Calculated properties

When ordered In$_{0.75}$Ga$_{0.25}$As (#215) is calculated with PBE, the volume per atom is 28.1 Å³/atom.

We ran HSE06 on the $\mathrm{N_{C}}$ defect in 2H-SiC (on 1 of 18 sublattice sites) and found that its calculated max. energy gap near E$_F$ is 3.190 eV and its calculated occupied-unoccupied gap is 0.000 eV. As measured, undoped SiC (2H, P63mc) has a band gap of 3.2 eV.

We ran WC on B20 NiSi(001) surface (#198) (thickness t = 4.5 Å) (remark: doubtful: it includes the strain energy of another functional's geometry) and found that its E$_{surf}$ is 1.34 J m⁻².

We ran PBEsol on a neutral Te vacancy in alpha-GeTe (R3m) (under +1.6% of biaxial strain in the (0001) plane, 32-atom cell, Ge-rich) and found that its formation energy is 1.77 eV.

We ran PBEsol on Au$_4$Co$_4$YLaAs$_4$ (#6) and found that its average distance from Y to its 14 nearest neighbors is 3.040 angstrom and its average distance from La to its 14 nearest neighbors is 3.183 angstrom.

We ran PBEsol on the $\mathrm{Sc_{Zr}}$ defect in ordered Hf$_{0.5}$Zr$_{0.5}$N (#164) (on 1 of 8 sublattice sites) (remark: doubtful: it includes the strain energy of another functional's geometry) and found that its substitution energy E$_{sub}$ is -0.18 eV.

When an ultrathin sheet of SnGeSeTe (#6) (number of layers: 2) is calculated with PBE0@PBE (remark: doubtful), the IP is 5.30 eV.

We ran PBE+D4 on Ga$_2$InAsSb$_2$(11$\bar{2}$0) surface (#156) (thickness t = 6.5 Å) and found that its electron affinity is 4.47 eV.

We ran PBEsol on Hf$_4$GeSiN$_8$ (#12) and found that its density ρ is 9.338 g/cc, its average nearest-neighbor distance ⟨d$_{NN}$⟩ is 1.993 angstrom, its lattice constant a is 10.61 angstrom, its lattice constant b is 6.287 angstrom, its unit-cell edge length c is 5.947 angstrom and its ∠(a, c) of the conventional cell is 123.8 degrees.

We ran PBEsol on ordered AlAs$_{0.5}$P$_{0.5}$ (#115) and found that its density ρ is 3.069 g/cc, its average nearest-neighbor distance ⟨d$_{NN}$⟩ is 2.399 angstrom, its average distance from As to its 4 nearest neighbors is 2.441 angstrom and its average distance from P to its 4 nearest neighbors is 2.384 angstrom.

We ran PBE on Zn$_4$TeSeO$_2$ (#111) and found that its volume per atom is 18.5 Å³/atom.

We ran r2SCAN on MoIrCuAl6 (I4mm) and found that its volume per atom is 17.0 Å³/atom.